Calculated properties

Formula & Space group & Theory & Remark & Bulk modulus K [GPa] \\
\hline
Fe3AlInSi3 & P-1 & SevenNet-0 (machine-learned potential) & - & 158 \\
Ga2Al2S2Te3Se & P1 & r2SCAN & - & 28 \\
monoclinic Rb5TlCl2Br4 & Cm, No. 8 & PET-OMat-S (machine-learned potential) & - & 13 \\
orthorhombic Ti3NbMn4 & Pmmm, No. 47 & PBEsol & - & 209 \\
monoclinic Mn6AlGa2B6 & C2/m, No. 12 & SevenNet-l3i5 (machine-learned potential) & - & 241 \\
double perovskite Sr2GdNbO6 & - & r2SCAN & - & 144 \\
cubic RbKCu2H4 & F-43m, No. 216 & HSE06 & doubtful: the cell's symmetry or starting geometry may have kept it from a lower structure & 37 \\
orthorhombic Ce2YCd9 & Immm, No. 71 & PET-OMat-S (machine-learned potential) & - & 50 \\